DFT (r2SCAN) predicts that tetragonal Fe3 Ru1 Ti4 [I4/mmm, tetragonal] (-1.5% equibiaxial strain in (001)) has a cell length a of 4.146 Å, a c-axis lattice parameter of 24.02 Å, a density of 7.402 g/cm³, an average nearest-neighbor distance of 2.550 Å, a minimum first-shell coordination distance d<sub>min</sub> of Fe of 2.539 Å and a longest Fe bond length in the first coordination shell of 2.576 Å.